[r2SCAN] Sn₃GaLa₄ [Pmm2]: La 5d orbital occupancy per atom = 2.1, centroid of the occupied La 5d PDOS (E_F = 0) = -1.63 eV, La 4f orbital occupancy per atom = 0.1, centroid of the occupied La 4f PDOS (E_F = 0) = -1.36 eV, Ga 4s orbital occupancy per atom = 1.2, centroid of the occupied Ga 4s PDOS (E_F = 0) = -5.87 eV
[r2SCAN] Sn₂Cu₂Sr [I4/mmm], tin-119 Mössbauer spectra: Sn Mössbauer isomer shift with respect to CaSnO₃ or SnO₂ = 1.88 mm/s, Sn Mössbauer ΔE_Q = -0.94 mm/s, V_zz at the Sn nucleus = 11.4 ×10²¹ V/m², EFG asymmetry parameter η at the Sn site = 0.00
[r2SCAN] Pd₆CoV₂ [Fmmm]: net spin moment = 0.16 μB/atom
[r2SCAN] Ir₃TaTi₂ [Pmma]: avg. Bader vol. (Ti) = 8.9 Å³, avg. Bader vol. (Ta) = 12.9 Å³, avg. Bader vol. (Ir) = 20.3 Å³
[r2SCAN] RuNaRbO₃ [C2/c]: ΔH_f = -1.42 eV/atom
[HSE06] C₁₆H₁₄N₂O [P1̄]: calculated E_g^dir = 3.94 eV, calculated band gap including spin-orbit coupling = 3.94 eV
[r²SCAN + spin-orbit coupling] MoBaRbF₆ [P3̄1c]: spin magnetisation = 0.20 T
[r2SCAN] AlCo₄Ti₃ [P4/mmm]: local magnetic moment on Co = 1.21 μ_B
[r2SCAN] In₄PtPdSr₂ [Amm2]: avg. Bader vol. (Sr) = 19.7 Å³, avg. Bader vol. (Pd) = 24.8 Å³, avg. Bader vol. (Pt) = 28.0 Å³, avg. Bader vol. (In) = 26.2 Å³
[r2SCAN] Zn₄Ca₂GeSi₃ [P4̄m2]: real permittivity ε′ at 633 nm = 14, imaginary part of the dielectric constant at a wavelength of 633 nm = 17
[r2SCAN] OsCoRbP₂ [I4̄m2]: R(450 nm) = 41 %, R(550 nm) = 44 %, R(633 nm) = 41 %, R(650 nm) = 41 %
[r²SCAN+U] Ni₄Tl₄LiO₁₂ [P1]: Li–O nearest-neighbor distance = 1.78 Å, Ni–O nearest-neighbor distance = 1.89 Å, Tl–O nearest-neighbor distance = 2.19 Å
[r²SCAN shifted to the HSE06 gap] Sc2OSe2 [C2/m]: calculated absorption threshold measured from the band-gap energy = 0.62 eV, optical absorption edge at 10 μm⁻¹ (direct transitions only) = 3.12 eV, 589 nm absorption coefficient due to k-conserving transitions = 0.00 per μm, η_max of an ideal 0.5 μm thick solar cell (direct transitions only) = 7.8 %
[r2SCAN] MoCsF₇ [Pa3̄]: density-of-states mass of conduction electrons = 38 mₑ, conduction band effective density of states N_c at room temperature = 5.8e+21 per cm³, energy offset of the second conduction band from the first = 0.00 eV, ΔE(VB1–VB2) = 0.00 eV
[r²SCAN+rVV10] SnBaBr₆ [C2/m]: ΔH_f = -1.36 eV/atom
[r2SCAN] GaCuF₆ [R3̄]: ΔH_f = -2.26 eV/atom
[r²SCAN+rVV10] MnCl₃F₄ [P1̄]: volume per atom = 18.2 A^3/atom
[r²SCAN shifted to the HSE06 gap] Cu₃Li₅O₆ [P1]: refractive index at 589 nm in a direction 39° from the a axis = 1.78, real part of the refractive index at 589 nm with the electric field 24° off the b axis = 2.48, RI at 589 nm (48° from the c axis) = 4.41
[r2SCAN] LaPd7Bi2 [I4/mmm]: R(450 nm) = 52 %, R(550 nm) = 53 %, R(633 nm) = 54 %, R(650 nm) = 53 %
[r2SCAN] MnTcSrP₂ [I4̄m2]: Tc NQCC (absolute value) = 7.90 MHz, highest nuclear quadrupole resonance frequency of technetium = 1.32 MHz, V_zz at the Mn nucleus = 4.81 ×10²¹ V/m², EFG asymmetry parameter η at the Mn site = 0.00, Mn NQCC (absolute value) = 38.4 MHz, highest nuclear quadrupole resonance frequency of manganese = 11.5 MHz
[r2SCAN] W₄NbTa₃ [Pmmm]: volume per atom = 16.8 A^3/atom
[r2SCAN] Co₃V [Pm3̄m]: abs. cross section per particle volume (small sphere in water, 400–700 nm) = 7.0 μm²/μm³, abs. cross section per particle volume (small sphere in water, 700–1350 nm) = 2.5 μm²/μm³
[r2SCAN] InZr₆C [R3̄]: volume per atom = 21.1 A^3/atom
[r2SCAN] FeGeSe [P21/c]: V_zz at the Se nucleus = 15.7 ×10²¹ V/m², EFG asymmetry parameter η at the Se site = 0.44